Crystal	Space group	Functional	Result
LiBaIr	P6_3/mmc, No. 194	GGA-PBE	atomic volume 23.8 Å³ per atom
CeTh2O6	Immm	HSE06 hybrid DFT	calculated smallest direct band-gap energy E_g,dir 3.56 eV